{"compound": "gas-phase ion-pair dissociation e⁻ + C6F14 → CF3CF2CFCF2CF2CF3⁺ (rearranged) + F⁻ + e⁻", "system": "parent molecule: perfluorohexane", "method": "PBE0-D3(BJ)//ωB97X-D3(BJ)", "remark": "not checked against measurements", "thermochemical threshold energy at 0 K [eV]": 10.75}
{"compound": "the gas-phase dissociative ionization e⁻ + CoO(OH)2 → CoO(OH) + OH⁺ + 2 e⁻", "method": "r2SCAN-D4//ωB97X-D3(BJ)", "remark": "not checked against measurements; the double hybrid and the other functionals disagree", "thermochemical threshold energy at 0 K [eV]": 15.81}